compound, symmetry, case, functional, work function Φ [eV]
Mg2 Si2 Y1 (112), P4/mmm, -, DFT-r2SCAN, 3.8
B4 Rh2 Ru2 Sr1 (100), P-4, -, DFT-r2SCAN, 3.1
N1 Sn2 Sr6 (211), Fm-3m, -, DFT-r2SCAN, 2.8
Se1 Tc2 Ti1 (001), P4/nmm, -, DFT-r2SCAN, 4.4
Nb3 W1 (010), Immm, -, DFT-r2SCAN, 4.6
Ni3 Ti1 (10-10), P6_3/mmc, nonmagnetic calculation, DFT-r2SCAN, 4.9
Mo1 Zr5 (31-1), C2/m, -, DFT-r2SCAN, 3.5
Ba4 Ca1 O12 Sb3 (210), Im-3m, -, DFT-r2SCAN, 2.9
Be2 Fe1 Ni1 (201), P4/mmm, -, DFT-r2SCAN, 4.3
La1 Pd1 Si3 (110), I4mm, -, DFT-r2SCAN, 3.9
Rh2As, Fm-3m, (111) surface, DFT-r2SCAN, 4.7
Cu1 Na1 Si1 (011), Pnma, -, DFT-r2SCAN, 2.7
Ag1 Li2 (21-30), P6/mmm, -, DFT-PBEsol, 3.2
S1 Sn1 Zr1 (101), P4/nmm, -, r²SCAN+rVV10, 4.7
Co1 Fe2 (213), I4/mmm, -, DFT-r2SCAN, 4.1
CaRuIr, Imma, (101) surface, DFT-r2SCAN, 2.7